{"formula": "MoVKO6", "sg": "Cm", "xc": "r2SCAN meta-GGA", "ε∞ (r2SCAN)": 4.00}
{"formula": "V8CO10F8", "sg": "P-1", "case": "temperature: 300", "xc": "Boltzmann equation in PET-OMat, on a structure that the potential relaxed and DFT didn't", "coherence fraction κC/κL at room temperature (MLIP, BTE) [%]": 12.82, "relative weight of the four-phonon channel in the scattering of phonons that carry heat, from MLIP-based Boltzmann transport at room temperature [%]": 10.0, "cutoff MFP giving half of the total lattice thermal conductivity at room temperature by the BTE with a machine-learned force field [nm]": 14.7, "MLIP lattice thermal conductivity in the a direction at room temperature from the phonon BTE [W/m-K]": 4.30, "MLIP-based phonon thermal conductivity in the b direction at room temperature from Boltzmann transport theory [W/m-K]": 4.15, "lattice thermal conductivity along the c axis at room temperature (BTE, MLIP) [W/m-K]": 12.55}